{"compound": "CF adsorbed on Ru(0001) precovered with 5.9 I per nm²", "system": "1.02 nm² cell", "method": "r2SCAN+rVV10//rev-vdW-DF2", "remark": "the same calculation in rev-vdW-DF2 missed its lab check on clean surfaces", "formation energy taking CH4(g), HF(g) and H2(g) as reference states [eV]": 1.60, "coverage-induced change in adsorption energy from the clean surface (positive if weaker) [eV]": 0.48}
{"compound": "diamond (C)", "system": "Mg–C complex (Mg_C–C_i), charge -1, C1 but nearly Cs symmetry, local vibrational mode: the highest of 2 found about its light atoms, mostly of atoms other than the defect's C", "method": "DFT (r2SCAN)", "wave number within the harmonic approximation [cm⁻¹]": 1888}
{"compound": "antipolar Pbca phase of ZrO2", "system": "in-plane lattice fixed to the polar phase's (011) plane at +1% biaxial strain, most stable orientation of this phase", "method": "HSE06 on r2SCAN+rVV10 geometries", "remark": "not checked against measurements", "calculated electronic band gap [eV]": 5.4}
{"compound": "a Si vacancy near the interface of SiO2 on relaxed Si0.25Ge0.75(001)", "system": "2.4 Å into the Si0.25Ge0.75 from interface 1, at a site bonded to 2 Ge + 2 Si", "method": "TASK", "remark": "one site in one model; includes a wider rearrangement of the stack; the same calculation in HSE06 missed its lab check", "(0/-1) charge transition level above the VBM of Si0.25Ge0.75 [eV]": 0.00}
{"compound": "polar orthorhombic (Pca21) HfO2 with Ti on 12.5% of the cation sites", "system": "clamped to the polar phase's (001) plane at 0% biaxial strain, in its own lowest orientation, one quasi-random Hf28Ti4O64 cell", "method": "DFT (r2SCAN)", "remark": "not checked against measurements", "minimum pseudocubic lattice parameter [Å]": 4.990, "intermediate pseudo-cubic cell parameter [Å]": 5.035, "length of the longest pseudocubic cell edge [Å]": 5.239}
{"compound": "ZrC", "space_group": "Fm-3m", "system": "Cr migration by the interstitial mechanism", "method": "optB86b-vdW on r2SCAN geometries", "remark": "not checked against measurements", "Em (3D) [eV]": 1.20, "highest saddle-point energy along the Cr diffusion path relative to bulk Cr [eV]": 7.32}
{"compound": "V_O near the a-SiO2/β-Ga2O3(-201) interface", "system": "3.7 Å into β-Ga2O3 from interface 1, site bonded to 3 Ga", "method": "TASK", "remark": "one site in one model; a nearby site is lower; a lower state of another sort isn't counted; not converged with the cell's size; the same calculation in HSE06 missed its lab check", "(+2/0) defect level above EV of β-Ga2O3 [eV]": 1.96}
{"compound": "β-phase Si3N4 (0001) surface with areal densities of 6.0 NH2/nm² and 6.0 NH/nm²", "system": "band of the symmetric N-H stretch of weakly hydrogen-bonded NH2 bonded to Si (one mode per cell) at the reacting site after the step N-H* + SiH3(NiPr2) → N-SiH3* + HNiPr2, 1.5 nm² supercell", "method": "DFT (PBEsol)", "remark": "not checked against measurements; the product may have lower forms", "infrared band strength per cell for out-of-plane polarisation [km/mol]": 0.3}
{"compound": "amorphous InGaZnO4 of low density (5.53 g/cm³)", "system": "Ga atom (bonded to 4 O; 2.26 Å from the defect) at interstitial H (charge +1; as a hydroxyl; nearest metals Ga at 2.3 Å, Zn at 2.3 Å, Zn at 2.7 Å, Ga at 2.8 Å and In at 3.0 Å)", "method": "DFT (r2SCAN)", "remark": "not checked against measurements; a learned potential made the glass; without the cell's charged background, about 0.2 eV higher per unit of positive charge; with the core hole its sign may differ", "initial-state Ga 1s binding energy relative to the average for gallium in the defect-free film [eV]": 0.15, "defect-induced initial-state shift in the Ga 1s binding energy of the same atom [eV]": 0.33}
{"compound": "reaction I2* → 2 I* on Mo/Si-terminated tetragonal MoSi2(110)", "method": "harmonic transition-state theory on optB88-vdW//rev-vdW-DF2", "remark": "the same calculation in rev-vdW-DF2 missed its lab check on barriers; no saddle, as the path falls straight to the products; a reactant or product has no intact minimum", "log10(k_rev/s⁻¹) at 300 °C, per site at unit coverages": -5.4}
{"compound": "HfO2", "space_group": "#29", "system": "F–Sr complex (F_O–Sr_Hf), charge 0, spin 1/2, on the O site with 3 Hf at a mean 2.10 Å, about C1 symmetry, nucleus: Hf with 7 O at 2.01 to 2.33 Å, 2.08 Å from the atom with the most spin", "method": "hybrid DFT (HSE06)", "remark": "this charge is never the stable one; the electron may be partly the host's own; the isotropic part lacks core polarization", "isotropic hyperfine coupling constant of ¹⁷⁷Hf [MHz]": -24.5, "¹⁷⁷Hf anisotropic hyperfine parameter b (A∥ = a + 2b) [MHz]": -0.96}
{"compound": "AlN", "system": "B–N complex (B_Al–N_i), charge 0, spin 1/2, about Cs symmetry, nucleus: B with 4 N at 1.51 to 1.64 Å, part of the defect, 1.51 Å from the atom with the most spin", "method": "PBEsol on HSE06 geometries", "isotropic component of the boron-11 hyperfine interaction [MHz]": -13.8, "A_dip(¹¹B) (A∥ = A_iso + 2A_dip) [MHz]": 2.30, "¹¹B quadrupolar coupling constant CQ [MHz]": -0.50, "∫(ρ↑ − ρ↓) dV over the atom's Voronoi cell [electrons]": 0.002}
{"compound": "atomic I adsorbed on Co/Si-terminated CoSi(100) precovered with 3.2 Me-amd per nm²", "system": "1.56 nm² cell, Me-amd: N,N'-dimethylacetamidinate", "method": "optB88-vdW//rev-vdW-DF2", "remark": "the same calculation in rev-vdW-DF2 missed its lab check on clean surfaces; the layer has a lower arrangement that the search missed; the clean surface's cell may differ in width", "coverage-induced change in adsorption energy from the clean surface (positive if weaker) [eV]": 0.05}
{"compound": "beta-SiC", "system": "Ag substituting for Si, lowest-energy structure taken separately for each charge", "method": "DD-r2SCAN", "remark": "not checked against measurements", "relaxation volume of the defect with charge +1, electron chemical potential at the VBM [Å^3]": 8.1, "relaxation volume for q = +1, EF at the CBM [Å^3]": 7.8, "slope of defect formation energy vs. (001) biaxial tensile strain, charge state +1, Fermi level at VBM [meV/%]": -160, "lowest slope of formation energy vs. tensile strain among defect orientations, uniaxial stress along [110], charge +1, Fermi level at the valence band maximum [meV/%]": -109, "max ∂E_form/∂ε for [110] uniaxial stress, tension positive, maximum taken over orientations, charge state q = +1, εF = VBM [meV/%]": -61}
{"compound": "polar orthorhombic (Pca21) HfO2 with Y on 6.25% of the cation sites and compensating vacancies on 1.56% of the O sites", "system": "clamped to the polar phase's (001) plane at +2% biaxial strain, in its own lowest orientation, one quasi-random Hf30Y2O63 cell", "method": "HSE06 on r2SCAN+rVV10 geometries", "remark": "not checked against measurements", "energy of the highest filled state with respect to the polar Pca2_1 film's, with the anions as the alignment reference [eV]": -0.02, "conduction band minimum relative to that of the polar Pca21 film (aligned at the anions) [eV]": 0.04}
{"compound": "(0001) surface of α-Al2O3, hydroxylated with 15.3 bridging OH per nm²", "system": "reaction O-H* + Ti(OEt)4 → O-Ti(OEt)3* + EtOH (first ligand exchange), 1.37 nm² surface cell", "method": "HSE06-D3(BJ)//r2SCAN+rVV10", "remark": "r2SCAN+rVV10 missed its lab check on barriers", "transition-state energy above the adsorbed reactants [eV]": 0.48, "energy of the transition state with respect to the infinitely separated reactants [eV]": -1.24, "ΔE‡_rev (adsorbed products → TS) [eV]": 0.67, "effective barrier with desorption included (largest climb from any state to a later one along the reaction path) [eV]": 0.79}
{"compound": "amorphous phase of GeS2", "system": "reaction S-S + H2O → S-OH + H-S of one molecule with one S-S bond, d(S–S) = 2.06 Å, site selected for a low-lying TS, attacked S (1 S + 1 Ge), leaving S (1 S + 1 Ge, at 106° to the bond)", "method": "r2SCAN on r2SCAN+rVV10 geometries", "remark": "not checked against measurements; a learned potential made the glass", "pre-reactive complex energy relative to the separated reactants (free molecule and empty glass) [eV]": -0.12}
{"compound": "Ta", "space_group": "#136", "method": "DFT (r2SCAN)", "clamped-ion B under isotropic strain [GPa]": 206}
{"compound": "ZrHfO4", "space_group": "#7", "system": "S substituting for O, polar orthorhombic phase, Hf and Zr in alternate (001) planes, charge +3, spin 1/2, on the O site with 2 Hf and 1 Zr at a mean 2.11 Å, about C1 symmetry, nucleus: Hf with 6 O at 1.97 to 2.31 Å and 1 S at 2.51 Å, 2.51 Å from the atom with the most spin", "method": "hybrid DFT (HSE06)", "remark": "this charge is never the stable one; the isotropic part lacks core polarization", "hafnium-177 hyperfine interaction tensor eigenvalue closest to zero [MHz]": 75.6, "intermediate-magnitude principal value of the ¹⁷⁷Hf hyperfine tensor [MHz]": 77.6, "¹⁷⁷Hf A-tensor eigenvalue of largest magnitude [MHz]": 118}
{"compound": "antipolar orthorhombic (Pbca) Hf0.5Zr0.5O2 with Zn on 3.12% of the cation sites and W on 3.12% of the cation sites", "system": "stress-free, one quasi-random Hf15Zr15ZnWO64 cell", "method": "DFT (r2SCAN)", "remark": "not checked against measurements", "minimum pseudocubic lattice parameter [Å]": 5.019, "intermediate pseudo-cubic cell parameter [Å]": 5.076, "length of the longest pseudocubic cell edge [Å]": 5.237}
{"compound": "SiH3Cl(ads) → SiH2Cl(ads) + H(ads) over EtCp-precovered (1.9 per nm²) Ni/Si-terminated NiSi(111)", "system": "1.54 nm² surface supercell", "method": "RPBE//rev-vdW-DF2", "remark": "no saddle, as the path falls straight to the products", "proposed-path E_max relative to infinitely separated product adsorbates [eV]": 1.39, "apparent barrier along the proposed path, referenced to the gas-phase reactant [eV]": 0.32}
{"compound": "Si-N bond breaking by H2O in the water-solvated Si(NH2)3-N(CH3)SiH3 cluster model of SiCN", "system": "pure water, 3 explicit water molecules added, via the associative pathway", "method": "r2SCAN-D4/SMD//B3LYP-D4", "remark": "this method missed its lab check", "Gibbs free energy of the reactant complex relative to the separated reactants at 25 °C [kJ mol⁻¹]": 0.6, "ΔG(separated reactants → TS2) at 25 °C (H transfer) [kJ mol⁻¹]": 1.7, "relative Gibbs energy of the adduct INT2 (25 °C, separated reactants as zero) [kJ mol⁻¹]": -13.7, "free-energy change at 25 °C on going from the isolated reactants to the third transition state (formation of the Si-O bond) [kJ mol⁻¹]": 46.6}
{"compound": "bare InP(110) surface", "system": "reaction NH3 → NH2* + H* (dissociative adsorption), surface cell area 1.47 nm²", "method": "r2SCAN+rVV10", "zero-point energy correction to the activation energy from the adsorbed state [eV]": -0.14, "zero-point correction to ETS, with the separated reactants as the zero of energy [eV]": -0.04, "zero-point energy correction to the adsorption energy before reaction [eV]": 0.11, "ΔZPE of reaction (separated reactants → product) [eV]": -0.01}
{"compound": "Ga2O3 (amorphous)", "system": "O atom (bonded to 3 Ga; 2.59 Å from the defect) at an O vacancy holding one H (charge -1; as H on metal; the missing O was bonded to 3 Ga; nearest metals Ga at 1.5 Å, Ga at 1.8 Å, Ga at 2.2 Å, Ga at 3.3 Å and Ga at 3.4 Å)", "method": "HSE06 on r2SCAN geometries", "remark": "such values missed their lab check; a learned potential made the glass; metals trap two of the electrons", "C_Q(¹⁷O) [MHz]": 5.87}
{"compound": "bare Mo(110)", "system": "band of the Mo-C stretch of C bonded to three Mo and O (one mode per cell) at the reacting site after the step CoCp(CO)2 → Co(C5H5)(CO)* + CO*, 1.1 nm² cell", "method": "r2SCAN+rVV10", "remark": "not checked against measurements; the product may have lower forms", "infrared band strength per cell for out-of-plane polarisation [km/mol]": 0.3}
{"compound": "pre-reactive complex for the protonolysis reaction WOCl4 + PH3 → WO(PH2)Cl3 + HCl in the gas phase", "system": "calculated as a singlet", "method": "ωB97X-D3(BJ)", "entropy difference ΔS vs. free reactants (298 K, 1 bar) [J/(mol K)]": -144.8, "q_Hirshfeld (first reactant fragment) [e]": -0.19}
{"compound": "MgO", "system": "N–Na complex (N_O–Na_Mg), charge 0, spin 1, about C2v symmetry, nucleus: Na with 5 O at 2.15 to 2.22 Å and 1 N at 2.24 Å, part of the defect, 2.24 Å from the atom with the most spin", "method": "r2SCAN on HSE06 geometries", "²³Na quadrupolar coupling constant CQ [MHz]": 1.86, "∫(ρ↑ − ρ↓) dV over the atom's Voronoi cell [electrons]": 0.020}
{"compound": "hexagonal GeO2", "system": "Al–Si complex (Al_Ge–Si_Ge), charge 0, spin 1/2, about C1 symmetry, nucleus: Si with 4 O at 1.60 to 1.63 Å, part of the defect, 3.48 Å from the atom with the most spin", "method": "r2SCAN on HSE06 geometries", "remark": "HSE06, which gave the structure, may spread the hole too far", "∫(ρ↑ − ρ↓) dV over the atom's Voronoi cell [electrons]": -0.001}
{"compound": "single Mg-for-Si substitution in the surface plane of Ti5Si3(0001) with mixed Si/Ti termination", "system": "off-site relaxation of Mg", "method": "rev-vdW-DF2", "remark": "this method missed its lab check on pure metals; not fully relaxed", "ΔE_sub (Mg from Mg(s), Si to Si(s)) [eV]": 1.73}
{"compound": "A-La2O3", "system": "Co substituting for La, charge 0, spin 2, about Cs symmetry, nucleus: O with 1 Co at 1.95 Å and 3 La at 2.35 to 2.36 Å, 1.95 Å from the atom with the most spin", "method": "hybrid DFT (HSE06)", "atomic p spin population ρp (PAW sphere) [electrons]": 0.141}
{"compound": "initially clean buckled-dimer Si(100)-p(2×2) with 8.5 F atoms added per nm²", "system": "one impact of a neutral 25 eV Ar atom, incidence ⊥ surface, F 0.78 Å off the incident axis at height 1.4 Å, Si 0.24 Å off it at depth 0.1 Å, slab T = 0 K, depth from the top host atom (+ below, − above)", "method": "r2SCAN molecular dynamics", "remark": "one trajectory, not a mean", "depth z of the projectile 68.4 fs into the simulation [Å]": -0.90, "depth z of the projectile 109.2 fs into the simulation [Å]": -1.07, "depth z of the projectile 151.1 fs into the simulation [Å]": -1.46, "depth z of the projectile 235.1 fs into the simulation [Å]": -2.40, "depth z of the projectile 277.1 fs into the simulation [Å]": -2.90}
{"compound": "amorphous Ga-Zn-O with Ga:Zn = 2:1", "system": "O atom (bonded to 2 Ga and 1 Zn; 3.53 Å from the defect) at interstitial H (charge -1; as H on metal; nearest metals Ga at 1.6 Å, Zn at 1.8 Å, Zn at 3.0 Å, Ga at 3.4 Å and Ga at 3.4 Å)", "method": "HSE06 on r2SCAN geometries", "remark": "such values missed their lab check; a learned potential made the glass; usually not the lowest form at this charge", "C_Q(¹⁷O) [MHz]": 5.84}